crystal  space group  case  functional  remark  result
S₇SeSn₃Ta  P3m1  neutral Se-on-S antisite defect (site 7 of 7), cell size N_atoms = 36  HSE06+D3(BJ)  -  N(E) within ~0.4 eV of EF 0.151 states/eV per atom
AuPd₂  I4/mmm  -  r2SCAN+SOC  -  N(E) within ~0.4 eV of EF 1.148 states/eV per atom
LaGa2Al2  I4/mmm  Ge substituting for Al, 5.56% Ge  r2SCAN  -  cell length a 4.293 Å; c 11.03 Å; average distance from the dopant site to its 4 nearest neighbors 2.635 Å; volume change per atom 0.277 %
La2Pd5Ge2  P4/mmm  neutral Pd vacancy (14-fold site), 36-atom cell, from the pure elements  PBEsol  -  formation enthalpy 1.84 eV
N₂P₃Sc₄Ta  Imm2  -  vdW-DF2  -  cell volume per atom 16.2 Å³/atom
Ba₂HfO₆Ta  Fm-3m  Cs at the Ba position, substituted fraction x = 1/8  r2SCAN  -  cell length a 8.272 Å; average distance from the dopant site to its 12 nearest neighbors 2.999 Å; volume change per atom 0.187 %
6R-Se₂Ta  -  Br at the Se position (site 1 of 4), substituted fraction x = 1/16  r2SCAN+D3(BJ)  -  N(E) within ~0.4 eV of EF 0.573 states/eV per atom
I₆MnRb₂(111)  Fm-3m  thickness t = 12.8 Å  PBEsol+DMFT  -  largest paramagnetic-state d-shell local moment at long times 3.749 μB; largest instantaneous d-electron local moment 3.917 μB
Ru₇Ta₂Ti₃  P3m1  -  r2SCAN  doubtful: the cell and its end members may not have kept one structure  Ti₅Ru₇–Ta₅Ru₇ mixing energy (P-3m1 endmembers as reference) -8.154 meV/atom
AuHf  P4/nmm  (001) surface, 12.5 Å film  rMS-RPBEl  -  work function 3.91 eV
GaO  Immm  -  HSE06  -  cell volume per atom 13.5 Å³/atom
F₆InLiRb₂  Fm-3m  K at the Rb position, substituted fraction x = 1/8  PET-OMat-S (machine-learned potential)  -  ΔE_sub -0.05 eV
MgPd₄Sn₂(0001)  R-3m  thickness t = 21.7 Å  HSE06  doubtful: it includes the strain energy of another functional's geometry  γ_surf 0.61 J m⁻²
CsCl-type CaPd  Pm-3m  neutral B at an interstitial site, cell size N_atoms = 32  r2SCAN  -  N(E) within ~0.4 eV of EF 0.380 states/eV per atom
Ge₈S₃SeTe₄  -  2D sheet  PBEsol  doubtful  valence band maximum below the vacuum level 4.25 eV
Co4Sb4Te3S  P1  -  r2SCAN  -  mean bond length at the Te site for 4-fold coordination 2.603 Å